Calculated properties

Q: What does PBE+D3(BJ) give for NbSn2S3Se3 in P3m1 (biaxially strained by -3% in the (0001) plane)?
A: The total DOS at the Fermi energy is 0.267 states/eV per atom, the strain energy is 21.16 meV per atom and the average of the two in-plane principal stresses (tension taken as positive) is -5.142 GPa.